| Formula | System | Method | Remark | Result |
|---|---|---|---|---|
| the gas-phase protolysis Si(CH3)2(OH)2 + H2O → Si(CH3)(OH)3 + CH4 | - | transition-state theory with Eckart tunneling on r2SCAN-D4//ωB97X-D3(BJ) | the same calculation in ωB97M-V missed its lab check on rates | log10 of the rate constant in cm³ molecule⁻¹ s⁻¹ (100 °C, high-pressure limit) -35.3; log10 of the rate constant in cm³ molecule⁻¹ s⁻¹ (200 °C, high-pressure limit) -31.0; log10 of the rate constant in cm³ molecule⁻¹ s⁻¹ (300 °C, high-pressure limit) -28.2; log10 of the rate constant in cm³ molecule⁻¹ s⁻¹ (400 °C, high-pressure limit) -26.1 |
| the gas-phase oxidative addition Rh(C2H4)2(acac) + SiH2Cl2 → RhH(SiHCl2)(C2H4)2(acac) | acac: acetylacetonate | transition-state theory with Eckart tunneling on ωB97M-V//ωB97X-D3(BJ) | this method missed its lab check on rates; may be far slower at low pressure | log10 of the rate constant in cm³ molecule⁻¹ s⁻¹ (100 °C, high-pressure limit) -17.1; log10 of the rate constant in cm³ molecule⁻¹ s⁻¹ (200 °C, high-pressure limit) -16.7; log10 of the rate constant in cm³ molecule⁻¹ s⁻¹ (300 °C, high-pressure limit) -16.5; log10 of the rate constant in cm³ molecule⁻¹ s⁻¹ (400 °C, high-pressure limit) -16.3 |
| vapor-phase reaction of the amidinate Ir(Me-amd)(CO)2 with CH3OH yielding IrH(Me-amd)(CH3O)(CO)2 | Me-amd: N,N'-dimethylacetamidinate | transition-state theory with Eckart tunneling on PW6B95-D3(BJ)//ωB97X-D3(BJ) | the same calculation in ωB97M-V missed its lab check on rates; may be far slower at low pressure | log10 of the rate constant in cm³ molecule⁻¹ s⁻¹ (100 °C, high-pressure limit) -37.0; log10 of the rate constant in cm³ molecule⁻¹ s⁻¹ (200 °C, high-pressure limit) -32.4; log10 of the rate constant in cm³ molecule⁻¹ s⁻¹ (300 °C, high-pressure limit) -29.3; log10 of the rate constant in cm³ molecule⁻¹ s⁻¹ (400 °C, high-pressure limit) -27.1 |
| gas-phase formation of TiH4 and SiH3I from TiH3I and SiH4 via ligand exchange | - | transition-state theory with Eckart tunneling on r2SCAN-D4//ωB97X-D3(BJ) | not checked against measurements | log10 of the rate constant in cm³ molecule⁻¹ s⁻¹ (100 °C, high-pressure limit) -28.0; log10 of the rate constant in cm³ molecule⁻¹ s⁻¹ (200 °C, high-pressure limit) -24.0; log10 of the rate constant in cm³ molecule⁻¹ s⁻¹ (300 °C, high-pressure limit) -21.4; log10 of the rate constant in cm³ molecule⁻¹ s⁻¹ (400 °C, high-pressure limit) -19.7 |
| gas-phase ligand-exchange reaction Nb(CH3)3Cl2 + SiH3N(CH3)2 → Nb(N(CH3)2)(CH3)3Cl + SiH3Cl | - | transition-state theory with Eckart tunneling on PBE0-D3(BJ)//ωB97X-D3(BJ) | not checked against measurements | log10 of the rate constant in cm³ molecule⁻¹ s⁻¹ (100 °C, high-pressure limit) -25.7; log10 of the rate constant in cm³ molecule⁻¹ s⁻¹ (200 °C, high-pressure limit) -23.7; log10 of the rate constant in cm³ molecule⁻¹ s⁻¹ (300 °C, high-pressure limit) -22.4; log10 of the rate constant in cm³ molecule⁻¹ s⁻¹ (400 °C, high-pressure limit) -21.4 |
| gas-phase formation of SiBr2(OH)2 and HBr from SiBr3OH and H2O by protonolysis | - | transition-state theory with Eckart tunneling on r2SCAN-D4//ωB97X-D3(BJ) | the same calculation in ωB97M-V missed its lab check on rates; part of the path wasn't followed, so the barrier may be higher | log10 of the rate constant in cm³ molecule⁻¹ s⁻¹ (100 °C, high-pressure limit) -21.6; log10 of the rate constant in cm³ molecule⁻¹ s⁻¹ (200 °C, high-pressure limit) -20.1; log10 of the rate constant in cm³ molecule⁻¹ s⁻¹ (300 °C, high-pressure limit) -19.0; log10 of the rate constant in cm³ molecule⁻¹ s⁻¹ (400 °C, high-pressure limit) -18.3 |
| gas-phase silylation Ni(CH2CHCH2)Cp + Si2Cl6 → Ni(SiCl3)Cp + SiCl3CH2CHCH2 | - | transition-state theory with Eckart tunneling on r2SCAN-D4//ωB97X-D3(BJ) | not checked against measurements; needs a change of spin, so may be far slower; another path, which needs no crossing of spins, may set the rate; a far lower saddle may exist | log10 of the rate constant in cm³ molecule⁻¹ s⁻¹ (100 °C, triplet path, high-pressure limit) -34.0; log10 of the rate constant in cm³ molecule⁻¹ s⁻¹ (200 °C, triplet path, high-pressure limit) -30.0; log10 of the rate constant in cm³ molecule⁻¹ s⁻¹ (300 °C, triplet path, high-pressure limit) -27.3; log10 of the rate constant in cm³ molecule⁻¹ s⁻¹ (400 °C, triplet path, high-pressure limit) -25.4 |
| gas-phase reaction between OsO4 and H2S yielding the addition product OsO3(OH)(SH) | - | transition-state theory with Eckart tunneling on PBE0-D3(BJ)//ωB97X-D3(BJ) | not checked against measurements; may be far slower at low pressure | log10 of the rate constant in cm³ molecule⁻¹ s⁻¹ (100 °C, high-pressure limit) -26.7; log10 of the rate constant in cm³ molecule⁻¹ s⁻¹ (200 °C, high-pressure limit) -23.9; log10 of the rate constant in cm³ molecule⁻¹ s⁻¹ (300 °C, high-pressure limit) -21.9; log10 of the rate constant in cm³ molecule⁻¹ s⁻¹ (400 °C, high-pressure limit) -20.5 |
| gas-phase formation of Ta(CH3O)3Cl2 and CH4 from Ta(CH3O)2(CH3)Cl2 and CH3OH by protonolysis | - | transition-state theory with Eckart tunneling on PBE0-D3(BJ)//ωB97X-D3(BJ) | the same calculation in ωB97M-V missed its lab check on rates | log10 of the rate constant in cm³ molecule⁻¹ s⁻¹ (100 °C, high-pressure limit) -15.7; log10 of the rate constant in cm³ molecule⁻¹ s⁻¹ (200 °C, high-pressure limit) -15.5; log10 of the rate constant in cm³ molecule⁻¹ s⁻¹ (300 °C, high-pressure limit) -15.4; log10 of the rate constant in cm³ molecule⁻¹ s⁻¹ (400 °C, high-pressure limit) -15.3 |
| the gas-phase protolysis TaH(CH3O)4 + H2 → TaH2(CH3O)3 + CH3OH | - | transition-state theory with Eckart tunneling on PBE0-D3(BJ)//ωB97X-D3(BJ) | the same calculation in ωB97M-V missed its lab check on rates | log10 of the rate constant in cm³ molecule⁻¹ s⁻¹ (100 °C, high-pressure limit) -28.5; log10 of the rate constant in cm³ molecule⁻¹ s⁻¹ (200 °C, high-pressure limit) -25.0; log10 of the rate constant in cm³ molecule⁻¹ s⁻¹ (300 °C, high-pressure limit) -22.7; log10 of the rate constant in cm³ molecule⁻¹ s⁻¹ (400 °C, high-pressure limit) -21.1 |
| gas-phase reaction of NiCl2 with HN(CH3)2 giving Ni(N(CH3)2)Cl and HCl | - | transition-state theory with Eckart tunneling on PBE0-D3(BJ)//ωB97X-D3(BJ) | the same calculation in ωB97M-V missed its lab check on rates; the pair may be trapped as a complex | log10 of the rate constant in cm³ molecule⁻¹ s⁻¹ (100 °C, high-pressure limit) -19.0; log10 of the rate constant in cm³ molecule⁻¹ s⁻¹ (200 °C, high-pressure limit) -17.7; log10 of the rate constant in cm³ molecule⁻¹ s⁻¹ (300 °C, high-pressure limit) -16.9; log10 of the rate constant in cm³ molecule⁻¹ s⁻¹ (400 °C, high-pressure limit) -16.2 |
| gas-phase Ir(acac)(cod) + CH3CH2I oxidative addition yielding Ir(C2H5)(acac)(cod)I | acac: acetylacetonate, cod: 1,5-cyclooctadiene | transition-state theory with Eckart tunneling on r2SCAN-D4//ωB97X-D3(BJ) | the same calculation in ωB97M-V missed its lab check on rates; may be far slower at low pressure; backside and radical paths weren't searched | log10 of the rate constant in cm³ molecule⁻¹ s⁻¹ (100 °C, high-pressure limit) -31.0; log10 of the rate constant in cm³ molecule⁻¹ s⁻¹ (200 °C, high-pressure limit) -27.8; log10 of the rate constant in cm³ molecule⁻¹ s⁻¹ (300 °C, high-pressure limit) -25.6; log10 of the rate constant in cm³ molecule⁻¹ s⁻¹ (400 °C, high-pressure limit) -24.1 |
| gas-phase formation of Sn(CH3)4 and Al(CH3)2Cl from Sn(CH3)3Cl and Al(CH3)3 via ligand exchange | - | transition-state theory with Eckart tunneling on r2SCAN-D4//ωB97X-D3(BJ) | not checked against measurements | log10 of the rate constant in cm³ molecule⁻¹ s⁻¹ (100 °C, high-pressure limit) -17.0; log10 of the rate constant in cm³ molecule⁻¹ s⁻¹ (200 °C, high-pressure limit) -16.6; log10 of the rate constant in cm³ molecule⁻¹ s⁻¹ (300 °C, high-pressure limit) -16.3; log10 of the rate constant in cm³ molecule⁻¹ s⁻¹ (400 °C, high-pressure limit) -16.1 |
| gas-phase formation of SiHClI2 and TiHCl3 from SiH2I2 and TiCl4 via ligand exchange | - | transition-state theory with Eckart tunneling on PW6B95-D3(BJ)//ωB97X-D3(BJ) | not checked against measurements; part of the path wasn't followed, so the barrier may be higher | log10 of the rate constant in cm³ molecule⁻¹ s⁻¹ (100 °C, high-pressure limit) -28.7; log10 of the rate constant in cm³ molecule⁻¹ s⁻¹ (200 °C, high-pressure limit) -25.8; log10 of the rate constant in cm³ molecule⁻¹ s⁻¹ (300 °C, high-pressure limit) -23.9; log10 of the rate constant in cm³ molecule⁻¹ s⁻¹ (400 °C, high-pressure limit) -22.6 |
| gas-phase formation of MoH2Cl3 and SiH3Cl from MoHCl4 and SiH4 via ligand exchange | - | transition-state theory with Eckart tunneling on PBE0-D3(BJ)//ωB97X-D3(BJ) (ωB97X-V for some structures) | not checked against measurements | log10 of the rate constant in cm³ molecule⁻¹ s⁻¹ (100 °C, high-pressure limit) -19.3; log10 of the rate constant in cm³ molecule⁻¹ s⁻¹ (200 °C, high-pressure limit) -18.1; log10 of the rate constant in cm³ molecule⁻¹ s⁻¹ (300 °C, high-pressure limit) -17.3; log10 of the rate constant in cm³ molecule⁻¹ s⁻¹ (400 °C, high-pressure limit) -16.7 |
| the gas-phase abstraction Zn(CH3)2 + Cl → Zn(CH2)(CH3) + HCl | - | transition-state theory with Eckart tunneling on CCSD(T)//ωB97X-D3(BJ) | this method's rates of abstraction were about tenfold off measurements; overstated, as the saddle lies below the reactants; the pair may be trapped as a complex; its basis overbinds saddles with such heavy atoms, so the barrier is probably too low | log10 of the rate constant in cm³ molecule⁻¹ s⁻¹ (100 °C, high-pressure limit) -9.6; log10 of the rate constant in cm³ molecule⁻¹ s⁻¹ (200 °C, high-pressure limit) -9.8; log10 of the rate constant in cm³ molecule⁻¹ s⁻¹ (300 °C, high-pressure limit) -9.9; log10 of the rate constant in cm³ molecule⁻¹ s⁻¹ (400 °C, high-pressure limit) -9.9 |
| gas-phase reaction Si(CH3)2(N(CH3)2)(NH2) + NH3 → Si(CH3)(N(CH3)2)(NH2)2 + CH4 | - | transition-state theory with Eckart tunneling on PBE0-D3(BJ)//ωB97X-D3(BJ) | the same calculation in ωB97M-V missed its lab check on rates | log10 of the rate constant in cm³ molecule⁻¹ s⁻¹ (100 °C, high-pressure limit) -40.7; log10 of the rate constant in cm³ molecule⁻¹ s⁻¹ (200 °C, high-pressure limit) -35.2; log10 of the rate constant in cm³ molecule⁻¹ s⁻¹ (300 °C, high-pressure limit) -31.5; log10 of the rate constant in cm³ molecule⁻¹ s⁻¹ (400 °C, high-pressure limit) -28.9 |
| the gas-phase ligand exchange GeCl3CH3 + Al(CH3)3 → GeCl2(CH3)2 + Al(CH3)2Cl | - | transition-state theory with Eckart tunneling on ωB97M-V//ωB97X-D3(BJ) | not checked against measurements | log10 of the rate constant in cm³ molecule⁻¹ s⁻¹ (100 °C, high-pressure limit) -23.6; log10 of the rate constant in cm³ molecule⁻¹ s⁻¹ (200 °C, high-pressure limit) -21.9; log10 of the rate constant in cm³ molecule⁻¹ s⁻¹ (300 °C, high-pressure limit) -20.7; log10 of the rate constant in cm³ molecule⁻¹ s⁻¹ (400 °C, high-pressure limit) -19.9 |
| gas-phase formation of Mo(OH)3F3 and HF from Mo(OH)2F4 and H2O by protonolysis | - | transition-state theory with Eckart tunneling on PW6B95-D3(BJ)//ωB97X-D3(BJ) | the same calculation in ωB97M-V missed its lab check on rates | log10 of the rate constant in cm³ molecule⁻¹ s⁻¹ (100 °C, high-pressure limit) -21.6; log10 of the rate constant in cm³ molecule⁻¹ s⁻¹ (200 °C, high-pressure limit) -20.1; log10 of the rate constant in cm³ molecule⁻¹ s⁻¹ (300 °C, high-pressure limit) -19.1; log10 of the rate constant in cm³ molecule⁻¹ s⁻¹ (400 °C, high-pressure limit) -18.3 |
| gas-phase formation of Ta(CH3S)(CH3)2Cl2 and CH4 from Ta(CH3)3Cl2 and CH3SH by protonolysis | - | transition-state theory with Eckart tunneling on PBE0-D3(BJ)//ωB97X-D3(BJ) | the same calculation in ωB97M-V missed its lab check on rates | log10 of the rate constant in cm³ molecule⁻¹ s⁻¹ (100 °C, high-pressure limit) -22.1; log10 of the rate constant in cm³ molecule⁻¹ s⁻¹ (200 °C, high-pressure limit) -20.7; log10 of the rate constant in cm³ molecule⁻¹ s⁻¹ (300 °C, high-pressure limit) -19.7; log10 of the rate constant in cm³ molecule⁻¹ s⁻¹ (400 °C, high-pressure limit) -19.0 |
| the gas-phase ligand exchange Ir(Me-amd)(CO)2 + SiH3N(CH3)2 → Ir(N(CH3)2)(CO)2 + SiH3N(C(CH3)(NCH3))(CH3) | Me-amd: N,N'-dimethylacetamidinate | transition-state theory with Eckart tunneling on r2SCAN-D4//ωB97X-D3(BJ) | not checked against measurements; a far lower saddle may exist | log10 of the rate constant in cm³ molecule⁻¹ s⁻¹ (100 °C, high-pressure limit) -27.1; log10 of the rate constant in cm³ molecule⁻¹ s⁻¹ (200 °C, high-pressure limit) -25.0; log10 of the rate constant in cm³ molecule⁻¹ s⁻¹ (300 °C, high-pressure limit) -23.5; log10 of the rate constant in cm³ molecule⁻¹ s⁻¹ (400 °C, high-pressure limit) -22.5 |
| the gas-phase protolysis SiCl(NH2)3 + NH3 → Si(NH2)4 + HCl | - | transition-state theory with Eckart tunneling on CCSD(T)//ωB97X-D3(BJ) | the same calculation in ωB97M-V missed its lab check on rates | log10 of the rate constant in cm³ molecule⁻¹ s⁻¹ (100 °C, high-pressure limit) -18.9; log10 of the rate constant in cm³ molecule⁻¹ s⁻¹ (200 °C, high-pressure limit) -17.9; log10 of the rate constant in cm³ molecule⁻¹ s⁻¹ (300 °C, high-pressure limit) -17.3; log10 of the rate constant in cm³ molecule⁻¹ s⁻¹ (400 °C, high-pressure limit) -16.8 |
| the gas-phase abstraction Ru(cymene)(tmm) + F → Ru(cyclo[C(C(CH3)2)CHCHC(CH3)CHCH])(tmm) + HF | cymene: p-cymene, tmm: trimethylenemethane | transition-state theory with Eckart tunneling on ωB97M-V//ωB97X-D3(BJ) | not checked against measurements; in ωB97M-V at 300 °C it's limited by collisions, so only an upper bound; overstated, as the saddle lies below the reactants | log10 of the rate constant in cm³ molecule⁻¹ s⁻¹ (100 °C, high-pressure limit) -9.3; log10 of the rate constant in cm³ molecule⁻¹ s⁻¹ (200 °C, high-pressure limit) -9.2; log10 of the rate constant in cm³ molecule⁻¹ s⁻¹ (300 °C, high-pressure limit) -9.2; log10 of the rate constant in cm³ molecule⁻¹ s⁻¹ (400 °C, high-pressure limit) -9.2 |
| gas-phase formation of VO(C2H5)Cl2 and Al(C2H5)2Cl from VOCl3 and Al(C2H5)3 via ligand exchange | - | transition-state theory with Eckart tunneling on r2SCAN-D4//ωB97X-D3(BJ) | not checked against measurements; a lower saddle may exist; one step's saddle wasn't found in DFT; overstated, as the saddle lies below the reactants | log10 of the rate constant in cm³ molecule⁻¹ s⁻¹ (100 °C, high-pressure limit) -11.7; log10 of the rate constant in cm³ molecule⁻¹ s⁻¹ (200 °C, high-pressure limit) -12.6; log10 of the rate constant in cm³ molecule⁻¹ s⁻¹ (300 °C, high-pressure limit) -13.1; log10 of the rate constant in cm³ molecule⁻¹ s⁻¹ (400 °C, high-pressure limit) -13.5 |